Simulation summary

- Y8CTe3Se3 (space group R-3m): r²SCAN+rVV10 permittivity at 633 nm (ε1) -0.84, permittivity at 633 nm (ε2) 8.8
- Sc6Pt5Al (space group P2/m): r²SCAN permittivity at 633 nm (ε1) -4.7, permittivity at 633 nm (ε2) 9.9
- SrPtGa4 (space group Cmcm): r²SCAN permittivity at 633 nm (ε1) -12, permittivity at 633 nm (ε2) 23
- BaZn2In2 (space group P4/nmm): r²SCAN permittivity at 633 nm (ε1) -4.1, permittivity at 633 nm (ε2) 18